Formula & Space group & Case & Theory & Remark & Energy of formation [eV] \\
\hline
In$_{2}$PAs & R3m & neutral P-site vacancy (V$_{\mathrm{P}}$) (site 2 of 2), 32-atom cell, from the pure elements & PBE+D3(BJ) & doubtful: it includes the strain energy of another functional's geometry & 2.39 \\
CuGaAl4O8 & F-43m & neutral Li interstitial, 28-atom cell, from the pure elements & vdW-DF-cx & doubtful: it includes the strain energy of another functional's geometry & 1.59 \\